Computed values

1. AlNbSb [P4/nmm]: DFT (r2SCAN) volume per atom 19.7 Å³/atom
2. pyrochlore yttrium zirconate, O vacancy ($\mathrm{V_{O}}$): r2SCAN, against HSE06's band edges O vacancy donor level below the CBM 1.12 eV, deepest defect level measured from the nearest band edge 1.18 eV
3. Sr5CaIr4O18 [P1]: DFT (r2SCAN) formation energy -1.87 eV/atom
4. WTi$_5$Zr$_3$AlO$_{20}$ [P1]: DD-r2SCANH with spin-orbit coupling smallest vertical gap relative to the band gap E$_g$, both from DD-r2SCANH 0.08 eV
5. AuRb$_2$ [P$\bar{3}$m1], (10$\bar{1}$3) surface: r2SCAN+rVV10 γ$_{surf}$ 0.19 J/m²
6. Sn$_4$Ni$_9$Te$_8$ [P6$_3$/mmc]: DFT (LDA) density 8.57 g/cm^3, E$_{compound}$ − E$_{competing}$ phases -5 meV/atom, D(E$_F$) 0.60 per eV per atom
7. Mo$_6$MgSe$_8$ [P$\bar{1}$]: DFT (r2SCAN) formation energy -0.70 eV/atom
8. GaSr$_{10}$Ge$_5$ [I422]: DFT (r2SCAN) volume per atom 33.4 Å³/atom
9. NbCsTeO$_6$ [P4$_1$22], (210) surface: DFT (r2SCAN) ionization potential 5.80 eV
10. W$_8$Al$_3$N$_{16}$ [R$\bar{3}$m]: DFT (r2SCAN) total magnetic moment per atom 0.00 μ_B/atom
11. ZnAl6As4Se4 [F-43m]: G0W0 with spin-orbit coupling calculated E$_{gap}$ 2.47 eV
12. TlSe-type In$_{0.5}$Ga$_{0.5}$Te [I4/mcm], (100) surface: r2SCAN+rVV10 γ$_{surf}$ 0.31 J/m²